DFT results

crystal & space group & system & theory & remark & result \\
\hline
ilmenite-type TiNiO3(0001) slab & - & 13.6 Å thick & DFT (PBEsol) & not the ground state & average distance from each atom to its closest neighbor 1.882 Å; z_max − z_min of the slab's atomic positions 11.44 Å; min. internuclear distance 1.786 Å \\
L12 Co3Ta(111) slab & Pm-3m & 8.3 Å thick & DFT (PBEsol) & - & electron work function 5.00 eV \\